Pt3Sn2Sb4 in Pm by r²SCAN => net spin moment 0.00 μB per atom